Computed values

* ordered Mg0.5Zn0.5Ir (C2/m): r2SCAN ratio of absorption cross-section to particle volume for a small sphere suspended in water at wavelengths of 400 to 700 nm 13 μm²/μm³, ratio of absorption cross-section to particle volume for a small sphere suspended in water at wavelengths of 700 to 1350 nm 5.8 μm²/μm³